Simulation summary

compound	symmetry	method	calculated lowest direct bandgap [eV]
LaInSe2	R-3m	HSE06 hybrid DFT	2.080